| Crystal | Space group | System | Functional | Density of states within about 0.2 eV of the Fermi level [states/eV per atom] |
|---|---|---|---|---|
| monoclinic Ni₃Sb₂As₂ | P2₁/c, no. 14 | (010) slab, 6.4 Å film | BLYP | 0.997 |